Computed values

Calculations on CaNiZn in Imma with r2SCAN yield a Ni 3d orbital occupancy per atom of 9.1, an occupied Ni 3d band center relative to the Fermi level of -1.60 eV, a Zn 3d orbital occupancy per atom of 10 and an occupied Zn 3d band center relative to the Fermi level of -7.37 eV.
Calculations on Rb2HgPb in #63 with r2SCAN shifted to the HSE06 gap yield a refractive index n along [100] at λ = 589 nm of 1.85, a nb(589 nm) of 3.26 and a refractive index n in the crystallographic c direction at λ = 589 nm of 3.36.